Computed values

According to r²SCAN+D4, HfTiCl4 in Cm has a r2SCAN+vdW average phonon linewidth-to-frequency ratio at 300 K of 0.5 %, a lattice thermal conductivity anisotropy κ_max/κ_min at 300 K (dispersion-corrected r2SCAN) of 27.5, a phonon MFP at 50% of cumulative κL at 300 K from the Boltzmann transport equation with r2SCAN of 89.0 nm, an isotopically pure average lattice thermal conductivity at 300 K (r2SCAN, BTE) of 19.13 W m⁻¹ K⁻¹, a κ_lat along the highest-conductivity axis (T = 300 K, r2SCAN+rVV10) of 32.0 W m⁻¹ K⁻¹ and a Γ_4ph/Γ_total of heat-carrying phonons at 300 K (r2SCAN, BTE) of 3 %.